With ωB97M-V/SMD//B3LYP-D4 with no outer waters, we obtain for the reaction of [Zr(OH)4(H2O)2] with C7H6O3 in water to give [Zr(C7H5O3)(OH)3(H2O)2] and H2O (ligand, in any protonation state: salicylate) (remark: not checked against measurements, and ωB97M-V/SMD's mean absolute error on binding constants is 9.3 log units) a base-10 logarithm of the equilibrium constant at 25 °C of 6.2 and a standard reaction Gibbs energy at 25 °C of -35.2 kJ/mol.
With ωB97M-V/SMD//B3LYP-D4 with no outer waters, we obtain for the aqueous equilibrium [SiO(OH)3]⁻ + C9H7NO ⇌ [Si(C9H6NO)(OH)4]⁻ (ligand, in any protonation state: 8-hydroxyquinolinate) (remark: not checked against measurements, and ωB97M-V/SMD's mean absolute error on binding constants is 9.3 log units) a base-10 logarithm of the equilibrium constant at 25 °C of -3.9 and a standard reaction Gibbs energy at 25 °C of 22.5 kJ/mol.
Calculations on the ligand-exchange equilibrium [TiO(H2O)5]²⁺ + C3H6O3 ⇌ [Ti(C3H5O3)(OH)(H2O)3]²⁺ + 2 H2O in water (ligand, in any protonation state: L-lactate) with PBE0-D3(BJ)/SMD//B3LYP-D4 with no outer waters (remark: not checked against measurements, and ωB97M-V/SMD's mean absolute error on binding constants is 9.3 log units) yield a base-10 logarithm of the equilibrium constant at 25 °C of 1.0.
With ωB97M-V/SMD//B3LYP-D4 with no outer waters, we obtain for the reaction of [Ge(OH)5]⁻ with C6H6O3 in water to give [Ge(C6H5O3)(OH)4]⁻ and H2O (ligand, in any protonation state: maltolate) (remark: not checked against measurements, and ωB97M-V/SMD's mean absolute error on binding constants is 9.3 log units) a base-10 logarithm of the equilibrium constant at 25 °C of 2.7 and a standard reaction Gibbs energy at 25 °C of -15.2 kJ/mol.
Calculations on the solution-phase reaction [WO3(OH)]⁻ + C6H6O ⇌ [WO2(C6H5O)(OH)2]⁻ in water (ligand, in any protonation state: phenolate) with PBE0-D3(BJ)/SMD//B3LYP-D4 with no outer waters (remark: not checked against measurements, and ωB97M-V/SMD's mean absolute error on binding constants is 9.3 log units) yield a base-10 logarithm of the equilibrium constant at 25 °C of -4.4.
With ωB97M-V/SMD//B3LYP-D4 with 12 explicit outer waters plus a DLPNO-CCSD(T) correction found without them, we obtain for the formation of [Hf(C2H3NO2)(OH)4]²⁻ and 2 H2O from [Hf(OH)6]²⁻ and C2H5NO2 in aqueous solution (ligand, in any protonation state: acetohydroxamate) (remark: not checked against measurements, and ωB97M-V/SMD's mean absolute error on binding constants is 2.5 log units; a structure keeps a stray imaginary mode) a base-10 logarithm of the equilibrium constant at 25 °C of 8.0.
With r2SCAN-D4/SMD//B3LYP-D4 with no outer waters, we obtain for Zr(OH)4(H2O)2 + C6H5NO2 = Zr(C6H4NO2)(OH)3(H2O) + 2 H2O (aqueous) (ligand, in any protonation state: picolinate) (remark: not checked against measurements, and ωB97M-V/SMD's mean absolute error on binding constants is 9.3 log units) a base-10 logarithm of the equilibrium constant at 25 °C of 8.4.